Simulation summary

Within HSE06 ΔSCF on r²SCAN geometries, a Ga atom (neighbours O at 1.83, 1.85 and 1.86 Å; H at 1.69 Å; nearest metal In at 2.97 Å; 1.69 Å from the defect) at an O vacancy holding two H (charge +2; as one H on metal and a hydroxyl; the missing O was bonded to 2 In, 1 Ga and 1 Zn; nearest metals Ga at 1.9 Å, In at 2.2 Å, In at 2.6 Å, Zn at 2.6 Å and Zn at 3.5 Å) in low-density a-InGaZnO4 (ρ = 4.75 g/cm³) (remark: not checked against measurements; a learned potential made the glass; without the cell's charged background, about 0.2 eV higher per unit of positive charge) is found to have a core-level Ga 2p binding-energy shift (relative to its element's mean in the defect-free film) of 0.48 eV.